## V3Mo3Pd2 (R32)
optB88-vdW results
density of states within about 0.2 eV of the Fermi level: 1.422 states/eV per atom

## AlIn₃P₄ (No. 221)
DFT (r2SCAN) results
density of states within about 0.2 eV of the Fermi level: 0.509 states/eV per atom

## MoNbAl₂ (No. 123)
DFT (r2SCAN) results
density of states within about 0.2 eV of the Fermi level: 0.608 states/eV per atom
mean Fermi velocity: 5.787 10⁵ m/s

## Hf₃C₂ (No. 166)
HISS+SOC results
density of states within about 0.2 eV of the Fermi level: 0.424 states/eV per atom

## rhombohedral lanthanum ferrite (No. 167)
vdW-DF-C09 results
density of states within about 0.2 eV of the Fermi level: 0.617 states/eV per atom
spin polarisation near the Fermi level: -48.51 %
largest spin moment on one atom: 3.160 μB
observed: LaFeO3 (Pnma): ordered moment = 4.6 μB (for Fe)

## Ti₃SSe₅ (No. 156), at 2 GPa
r2SCAN+D3(BJ) results
density of states within about 0.2 eV of the Fermi level: 0.242 states/eV per atom

## SrCaAuZn (Amm2)
hybrid DFT (HSE06) results
density of states within about 0.2 eV of the Fermi level: 0.555 states/eV per atom
mean Fermi velocity: 4.939 10⁵ m/s

## PdNiCuSi (No. 119)
TPSS results
density of states within about 0.2 eV of the Fermi level: 0.425 states/eV per atom
mean Fermi velocity: 6.138 10⁵ m/s